Simulation summary

trigonal Mg5ZnSb4 (P3m1, no. 156), temperature: 300, bands: hse06, doping: 19 / Boltzmann transport at a constant relaxation time (r2SCAN's bands fitted to HSE06's, with spin-orbit coupling) / thermopower at 300 K for 10¹⁹ cm⁻³ hole doping within the constant scattering time approximation 205 uV/K / conductivity mass of holes (p = 10¹⁹ cm⁻³, T = 300 K) 0.40 m_e / Nv*K* (p-type, 10¹⁹ cm⁻³, 300 K) 1.3 / maximum p-type power factor at 300 K (τ = 10 fs) 4.0 μW/(cm K²) / best-axis power factor S²σ at optimal hole doping at 300 K for a relaxation time of 10 fs 5.7 μW/(cm K²) / p-type power factor anisotropy at 300 K (best-axis peak over worst-axis value at the same doping) 2.2